Computed values

## CdZnSSe (space group I2$_{1}$2$_{1}$2$_{1}$)
Stillinger-Weber (force field) results
mixing energy relative to Cd$_{2}$SSe and Zn$_{2}$SSe in the P$\bar{4}$m2 structure: 9.672 meV atom⁻¹